Simulation summary

RPBE-D3//r2SCAN+rVV10 gives trisilylamine adsorbed on bare monoclinic HfO2(001) (coverage 0.95 per nm², reacted: split into Si3NH8 (on Hf and O) and H (on Hf), 1 Si-H bond opened) (remark: not checked against measurements; the surface is metastable, as it has a lower form; other products may be lower) a reactive chemisorption energy, gas-phase reference (negative = exothermic) of -1.91 eV.